Q: What does HISS+SOC give for ordered CuS₀.₂₅Se₀.₂₅Te₀.₅ (P3m1)?
A: The density of electronic states g(E) within roughly 0.2 eV on either side of the Fermi level is 0.562 states/eV per atom.

Task: estimate the MACE-MPA-0 (machine-learned potential) result for HfV₂CN₂ (I4mm).
Answer: heat of formation -1.13 eV atom⁻¹

Q: What does r2SCAN give for CoAg₄Sn (C2/m)?
A: The V/N is 17.4 Å³/atom.

Task: estimate the HSE06 result for Ti₃WCu₂ (P4/mmm).
Answer: heat of formation 0.03 eV atom⁻¹